Crystal & Space group & System & Functional & Remark & Result \\
\hline
Cu2NiSiO5 & C2/m & (001) surface, ending in Cu over 2 O and, on the other side, ending in O over 2 Cu & r²SCAN+U & - & mean surface excess energy per unit area 0.78 J m⁻²; depth of empty surface states below the conduction band minimum 0.70 eV; mean tensile surface stress τ (in-plane average) 0.5 N/m \\
YAG (Y3Al5O12) & Ia-3d & Ti on Al's site, site 16a at 0 0 0 & r²SCAN with HSE06 band edges & - & unpaired-spin count for q = +1 0.00; unpaired-spin count for q = 0 1; unpaired-spin count for q = -1 2 \\
CaAgSbTe$_3$ & P2$_1$/m, #11 & tellurium self-interstitial (Te$_\text{i}$), defect formation energy minimized over growth conditions & r²SCAN+rVV10 with HSE06 band edges & - & E$_{form}$ (E$_F$ at midgap) 1.38 eV \\
Ta$_2$W$_2$O$_{11}$ & R-3m, #166 & missing oxygen atom (VO), lattice site 18h, frac. coords 0.16 0.84 0.08, in the growth limit where the defect forms most readily & r²SCAN+rVV10 with HSE06 band edges & further charges may be stable & formation energy at the VBM for charge state +2 -3.44 eV; formation energy at the VBM for charge state +1 -0.19 eV; formation energy at the VBM for charge state 0 3.01 eV \\
ZnGa$_2$O$_4$ & Imma, #74 & missing oxygen atom (VO), Wyck. 8h, x/a = 0, y/b = 0.01, z/c = 0.24 & HSE06 & further charges may be stable & E(2+/0) - E$_{VBM}$ 2.21 eV; E$_{CBM}$ - E(2+/0) 1.16 eV \\
AuAsO$_4$ & C2/c, #15 & hydrogen interstitial (H$_\text{i}$) & r²SCAN with HSE06 band edges & - & unpaired-spin count for q = +1 0.00; unpaired-spin count for q = 0 1; unpaired-spin count for q = -1 0.00 \\
Mg2Sn2As3P & C2 & (100) surface, ending in half a plane of As over MgSn, from the bulk band edges & HSE06 & - & conduction band minimum below the vacuum level 4.1 eV \\
Bi$_2$Se$_2$S & R3m, #160 & missing selenium atom (VSe), 3a position with (x, y, z) = (0, 0, 0.39) & r²SCAN+rVV10 with HSE06 band edges & further charges may be stable & E(2+/0) - E$_{VBM}$ 0.81 eV; E$_{CBM}$ - E(2+/0) 0.30 eV \\